Task: estimate the PBEsol result for intermetallic CeLaZn$_4$ [Imm2].
Answer: volume per atom 20.5 Å3/atom

Task: estimate the SCAN result for MoWGe$_2$Si$_2$ [Cm] (biaxially strained by +2.4% in the (010) plane).
Answer: volume per atom 14.6 Å3/atom

Task: estimate the PBE result for epsilon-FeSi [P213].
Answer: volume per atom 11.0 Å3/atom

Q: What does PET-OMat-S (machine-learned potential) give for niobium vanadium carbide (Nb$_3$VC$_2$) [P3m1]?
A: The volume per atom is 13.5 Å3/atom.

Q: What does MACE-MPA-0 (machine-learned potential) give for strontium titanium zirconium sulfide (Sr$_2$TiZrS$_6$) [P4/mmm]?
A: The volume per atom is 23.7 Å3/atom.

Task: estimate the MACE-MPA-0 (machine-learned potential) result for Cs2Te [P63/mmc].
Answer: volume per atom 51.8 Å3/atom

Task: estimate the SevenNet-0 (machine-learned potential) result for tungsten niobium carbide (WNbC$_2$) [R$\bar{3}$m].
Answer: volume per atom 11.0 Å3/atom

Task: estimate the GFN1-xTB (tight binding) result for gallium aluminum phosphide (Ga$_2$AlP$_3$) [P3m1] (biaxially strained by -1% in the (0001) plane).
Answer: volume per atom 21.8 Å3/atom